{"formula": "amorphous In-Ga-Zn oxide (In:Ga:Zn = 4:1:1)", "case": "O atom (bonded to 4 In; 2.88 Å from the defect) at an O vacancy (charge 0; the missing O was bonded to 2 In and 1 Ga; nearest metals Ga at 1.6 Å, In at 1.8 Å, In at 2.5 Å, In at 3.3 Å and In at 3.5 Å)", "xc": "r²SCAN", "remark": "not checked against measurements; a learned potential made the glass; with the core hole its sign may differ", "initial-state O 1s core-level binding energy shift relative to the O average in the defect-free film [eV]": 0.14, "defect-induced initial-state shift in the O 1s binding energy of the same atom [eV]": -0.03}
{"formula": "initially bare GaN(10-10), after adsorbing 2.0 H per nm²", "case": "0.99 nm² cell", "xc": "HSE06//r2SCAN+rVV10", "valence band maximum of the slab's upper half relative to vacuum [eV]": -6.28, "conduction band minimum of the slab's upper half relative to vacuum [eV]": -3.38}
{"formula": "silicon carbide (SiC)", "sg": "F-43m, cubic", "case": "Al_Si at the C core of the 30° Shockley partial dislocation, Burgers vector 1/6⟨112⟩, line along ⟨110⟩, glide plane (111), core structure: glide set, with its core atoms paired along the line, one defect per 12.3 Å of line", "xc": "dielectric-dependent r2SCAN hybrid on r2SCAN geometries", "remark": "the same calculation in r2SCAN missed its lab check in Si", "Eb to the dislocation (q = -1, Eb > 0 attractive) [eV]": 0.43}
{"formula": "amorphous In-Zn oxide (In:Zn = 2:1)", "case": "O atom (bonded to 2 In and 2 Zn; to 1 In and 2 Zn without the defect; 3.53 Å from the defect) at an O vacancy holding one H (charge +1; as H on metal; the missing O was bonded to 2 In and 1 Zn; nearest metals Zn at 1.8 Å, In at 2.1 Å, In at 2.6 Å, In at 3.7 Å and Zn at 3.8 Å)", "xc": "LAK on r2SCAN geometries", "remark": "such values missed their lab check; a learned potential made the glass; includes a lasting rearrangement of the glass", "oxygen-17 quadrupolar coupling C_Q [MHz]": 5.00}
{"formula": "low-density a-InGaZnO4 model with ρ = 5.24 g·cm⁻³", "case": "O atom (neighbours Ga at 1.83 Å (which has 5 O), Zn at 1.92 Å (4 O), In at 2.08 Å (3 O); 4.94 Å from the defect) at an O vacancy holding one H (charge 0; as H on metal; the missing O was bonded to 2 Ga and 1 Zn; nearest metals Zn at 1.8 Å, Ga at 2.0 Å, Ga at 2.8 Å, Ga at 3.7 Å and Ga at 4.0 Å)", "xc": "r²SCAN", "remark": "a learned potential made the glass; this form is never the stable one in HSE06", "atomic s spin population ρs in the PAW sphere [electrons]": 0.008, "p-electron spin moment of the atom within its PAW sphere [electrons]": 0.063}
{"formula": "AlAs (F-43m) with Ge on 6.25% of the Al sites (1.4×10²¹ cm⁻³)", "case": "periodic array of neutral dopants, at the undoped r2SCAN lattice, no spin-orbit coupling", "xc": "LAK on r2SCAN geometries", "remark": "not checked against measurements", "projection of the CBM state onto Ge [%]": 7.4, "CBM spin splitting (minority − majority) [eV]": 0.042}
{"formula": "interface-adjacent H interstitial in the Al2SiO5/GaN(0001) heterostructure", "case": "2.5 Å into the amorphous Al2SiO5 from interface 1, the Ga face, (0001), of GaN against Al2SiO5, bonded to 1 O at charge +1, bonded to 1 Al + 1 Si at charge -1", "xc": "HSE", "remark": "one site in one model; a metastable level; includes a wider rearrangement of the stack; this method missed its lab check; includes rebonding", "mass-weighted structural difference between the equilibrium geometries in charge states 0 and -1 [amu^½ Å]": 17.4}
{"formula": "Cl/Ge(100)-(2×1) (two Cl per dimer, one on each atom)", "case": "one impact of a neutral 25 eV Ar atom, normal incidence, impact parameter 0.71 Å to Ge (2.6 Å below the top) and 1.29 Å to another Ge (4.0 Å below the top), slab at 0 K", "xc": "RPBE on r2SCAN geometries", "remark": "not checked against measurements; one trajectory, not a mean", "ΔE from the pre-impact slab and free projectile to the relaxed slab and everything that left it, at rest [eV]": 1.80}
{"formula": "polar orthorhombic (Pca21) ZrO2 with Si on 3.12% of the cation sites and Ce on 3.12% of the cation sites", "case": "stress-free, one quasi-random Zr30SiCeO64 cell, single domain, axis 1 the long one and 3 along the polarization as counted from fluorite", "xc": "r²SCAN", "remark": "not checked against measurements", "elastic tensor component C11 [GPa]": 301, "elastic tensor component C22 [GPa]": 366, "elastic tensor component C33 [GPa]": 373, "elastic tensor component C23 [GPa]": 125, "elastic tensor component C13 [GPa]": 93, "elastic tensor component C12 [GPa]": 115}
{"formula": "reaction Ir(MeCp)(cod)* → Ir(cod)* + (MeCp)* on Ir(111) precovered with 5.6 NH per nm²", "case": "1.61 nm² cell, cod: 1,5-cyclooctadiene", "xc": "rev-vdW-DF2", "remark": "this method missed its lab check on clean surfaces' barriers; the layer has a lower arrangement that the search missed; the search may have missed a lower arrangement of the layer; DFT didn't follow the whole path; it binds differently on the clean surface; the clean surface's value is doubtful", "change in transition-state energy from the clean surface, with both energies relative to the gas [eV]": 1.25}
{"formula": "hafnia (HfO2)", "sg": "Pca2_1, orthorhombic", "case": "nearest-neighbor La_Hf–H_i pair, charge +1, spin 1/2, about C1 symmetry, nucleus: O with 1 O at 2.07 Å, 2 Hf at 2.09 to 2.11 Å and 1 La at 2.30 Å, with the most spin", "xc": "DD-PBE0 on HSE06 geometries", "remark": "a lower, rearranged state exists; the electron may be partly the host's own", "isotropic ¹⁷O HFCC [MHz]": -56.0, "¹⁷O dipolar hyperfine coupling T (A∥ = a_iso + 2T) [MHz]": -85.1, "¹⁷O nuclear quadrupole coupling e²Qq/h [MHz]": -8.66, "Voronoi spin population of the atom [electrons]": 0.514}
{"formula": "α-quartz SiO2", "sg": "P3221", "case": "C on O's site next to interstitial Li, net spin 2 μB at charge +1 and 1 μB at charge 0, in a metastable form at charge 0", "xc": "HISS", "remark": "the pair isn't bound at some charges; such values missed their lab check", "emission FWHM at 0 K for electron capture in charge state +1 [eV]": 0.73, "FWHM at 0 K of the luminescence from hole capture by a centre of charge 0 [eV]": 0.71}